First-principles data

Ru7Cu (space group Cmm2)
functional: GFN1-xTB (tight binding)
lowest optical phonon at the zone centre (negative if imaginary): 54.67 cm⁻¹

CuGeP2 (space group I-42d)
functional: hybrid DFT (HSE06)
lowest optical phonon at the zone centre (negative if imaginary): 98.76 cm⁻¹

SrCaSb4 (space group P-1), -0.5% isotropic strain within the (001) plane
functional: DFT-PBEsol
lowest optical phonon at the zone centre (negative if imaginary): 40.56 cm⁻¹

ZnGa2STe2Se (space group P1), +1.6% (100) biaxial strain, out-of-plane dimension fixed
functional: DFT (r2SCAN)
lowest optical phonon at the zone centre (negative if imaginary): 67.33 cm⁻¹
mean electronic relative permittivity: 7.477
long-wavelength refractive index (mean over directions): 2.734

CdPb3Se2STe (space group Cm)
functional: PET-OMAD-S (machine-learned potential)
lowest optical phonon at the zone centre (negative if imaginary): 29.82 cm⁻¹

VInSbF6 (space group P3), -1% biaxial strain in the (0001) plane
functional: r2SCAN+rVV10
lowest optical phonon at the zone centre (negative if imaginary): 78.07 cm⁻¹

Cd3Zn2S4Se (space group R3m)
functional: Stillinger-Weber (force field)
lowest optical phonon at the zone centre (negative if imaginary): 47.40 cm⁻¹

HfCu4Pt (space group F-43m)
functional: DFT (r2SCAN)
lowest optical phonon at the zone centre (negative if imaginary): 103.3 cm⁻¹

3R-NbS2 (space group R3m), +3% shear strain between [11-20] and [0001]
functional: r2SCAN+D3(BJ)
lowest optical phonon at the zone centre (negative if imaginary): 217.8 cm⁻¹

CuHg2AlTeS3 (space group P1)
functional: MACE-MPA-0 (machine-learned potential)
lowest optical phonon at the zone centre (negative if imaginary): 27.28 cm⁻¹

In5NP3As (space group Imm2), uniaxial [100] strain of -2%
functional: DFT (r2SCAN)
lowest optical phonon at the zone centre (negative if imaginary): 46.05 cm⁻¹

In4AsPSb2 (space group I-4), uniaxial [001] strain of +2%
functional: MACE-MPA-0+D3(BJ) (machine-learned potential)
lowest optical phonon at the zone centre (negative if imaginary): 41.30 cm⁻¹